DFT results

A (0001)-oriented surface of BiCl<sub>6</sub>Tl in R3 was studied in band alignment in G0W0 (on r2SCAN's bands), where its quasiparticle ionisation energy (IE) from G_0W_0 equals 9.02 eV and its E<sub>vac</sub> − E<sub>CBM</sub> (G0W0, most stable face) equals 5.19 eV.
A (001)-oriented surface of Cl<sub>7</sub>Pb<sub>2</sub>Tl in P2<sub>1</sub>/m was studied in band alignment in G0W0 (on r2SCAN's bands), where its quasiparticle ionisation energy (IE) from G_0W_0 equals 9.54 eV and its E<sub>vac</sub> − E<sub>CBM</sub> (G0W0, most stable face) equals 5.59 eV.